{"compound": "a-HfO2 with an OH site density of 6.7 sites/nm²", "system": "tetrakis(dimethylamido)hafnium adsorbed on a full inhibitor layer of (dimethylamino)dimethyl(3,3,3-trifluoropropyl)silane (bound by SiMe2(C2H4CF3)(NMe2) + H* → SiC5H10F3* + C2H7N; 1.7 per nm²), 1.19 nm² of surface per supercell", "method": "transition-state theory on ωB97M-V//r²SCAN+rVV10", "remark": "not checked against measurements; one patch of a glass that a learned potential made; with estimated vibrations", "kB T² d ln k_des/dT for molecular desorption at 250 °C [eV]": 0.79, "log10 k_des (k_des in s⁻¹) for desorption of the intact molecule at 150 °C": 9.7, "log10 k_des (k_des in s⁻¹) for desorption of the intact molecule at 250 °C": 11.5, "log10 k_des (k_des in s⁻¹) for desorption of the intact molecule at 350 °C": 12.7}
{"compound": "clean TiN(100) surface", "system": "RuO4 adsorbed on a full inhibitor layer of hexanethiol (bound by HexSH → C6H13S* + ½ H2; 5.6 per nm²), 1.78 nm² of surface per supercell", "method": "transition-state theory on r²SCAN+rVV10", "remark": "not checked against measurements; with estimated vibrations", "kB T² d ln k_des/dT for molecular desorption at 250 °C [eV]": 0.46, "log10 k_des (k_des in s⁻¹) for desorption of the intact molecule at 150 °C": 9.9, "log10 k_des (k_des in s⁻¹) for desorption of the intact molecule at 250 °C": 11.0, "log10 k_des (k_des in s⁻¹) for desorption of the intact molecule at 350 °C": 11.7}
{"compound": "bare W(110)", "system": "tetrakis(dimethylamido)hafnium adsorbed on a full inhibitor layer of pentanenitrile (bound by BuCN → C5H8N* + ½ H2; 2.7 per nm²), less one molecule per cell,, 1.48 nm² cell", "method": "transition-state theory on optB88-vdW//r²SCAN+rVV10", "remark": "not checked against measurements; its electronic state is in doubt; with estimated vibrations", "kB T² d ln k_des/dT for molecular desorption at 250 °C [eV]": 1.08, "log10 k_des (k_des in s⁻¹) for desorption of the intact molecule at 150 °C": 6.2, "log10 k_des (k_des in s⁻¹) for desorption of the intact molecule at 250 °C": 8.7, "log10 k_des (k_des in s⁻¹) for desorption of the intact molecule at 350 °C": 10.3}
{"compound": "clean Ru(0001)", "system": "(cyclopentadienyl)tris(dimethylamido)hafnium adsorbed on a full inhibitor layer of (dimethylamino)dimethyl(octyl)silane (bound by SiMe2(nOct)(NMe2) → SiC12H28N* + ½ H2; 1.9 per nm²), less one molecule per cell,, 1.57 nm² of surface per supercell", "method": "transition-state theory on optB88-vdW//r²SCAN+rVV10", "remark": "not checked against measurements; a better pose may have been missed; the inhibitors move aside, over an unknown barrier; the reference layer relaxed to a lower form; with estimated vibrations", "kB T² d ln k_des/dT for molecular desorption at 250 °C [eV]": 1.36, "log10 k_des (k_des in s⁻¹) for desorption of the intact molecule at 150 °C": 2.9, "log10 k_des (k_des in s⁻¹) for desorption of the intact molecule at 250 °C": 6.0, "log10 k_des (k_des in s⁻¹) for desorption of the intact molecule at 350 °C": 8.1}